{"formula": "Rb2SiBrI5", "sg": "I4mm", "xc": "MACE-MPA-0 (machine-learned potential)", "volume [Å³/atom]": 41.0}